Computed values

Task: estimate the r²SCAN result for Ni8RhSe8 [Fm-3m].
Answer: local magnetic moment on Ni 0.23 Bohr magnetons and local magnetic moment on Rh 0.18 Bohr magnetons

Q: What does r²SCAN give for Sr2Ru2BP2 [C2/m]?
A: The L* is 67, the CIELAB red-green coordinate a* is 2, the yellowness (b*) is -4 and the CIELAB chroma is 4.

Task: estimate the r²SCAN result for barium indate [#15].
Answer: conduction-band effective mass 0.28 m_0

Q: What does r2SCAN+rVV10 give for NpAg2SrBr8 [#2]?
A: The local magnetic moment on Np is 2.98 Bohr magnetons.

Task: estimate the r2SCAN shifted to the HSE06 gap result for ZnAl2Se2S2 [Pm].
Answer: photon energy at which the direct absorption coefficient reaches 1 μm⁻¹ 3.81 eV, theoretical blueshift of the absorption onset from the bandgap 0.80 eV, photon energy at which the direct absorption coefficient reaches 10 μm⁻¹ 4.44 eV, absorption coefficient at 589 nm from direct transitions 0.00 per μm and η_max of an ideal 0.5 μm thick solar cell (direct transitions only) 0.9 %

Task: estimate the r²SCAN result for tetragonal Ru2Ge3.
Answer: dE_g/dP -6.4 meV/GPa, theoretical band gap volume deformation potential 1.14 eV, theoretical derivative of the smallest direct gap with respect to ln V 1.14 eV and bulk modulus (K) 177 GPa

Q: What does HSE06 give for K5OBr2Cl [Immm]?
A: The theoretical Eg (direct) is 2.48 eV and the theoretical energy gap including spin-orbit interaction is 2.48 eV.

Q: What does r²SCAN give for UB3H12 [#226]?
A: The convex hull distance ΔE_hull is 0.0 meV/atom, the cohesion energy is 3.51 eV per atom, the calculated density is 2.56 g/cc and the ΔHf (incl. SOC) is -0.249 eV per atom.

Q: What does r²SCAN give for Rb3KC2O6 [#164]?
A: The convex hull distance ΔE_hull is 3 meV/atom, the cohesion energy is 4.84 eV per atom and the calculated density is 3.24 g/cc.

Q: What does r2SCAN+U give for Sr3LaMn2W2O12 [P21]?
A: The absolute local spin moment on Mn including SOC is 4.16 Bohr magnetons.

Q: What does r²SCAN give for Zn9Pt4Y11 [#65]?
A: The g(EF) is 0.67 per eV per atom.

Q: What does r²SCAN give for InPtPd3 [#2]?
A: The number of electrons in occupied 5p states per In atom is 2.0 and the mean energy of the filled indium 5p states measured from the Fermi level is -3.85 eV.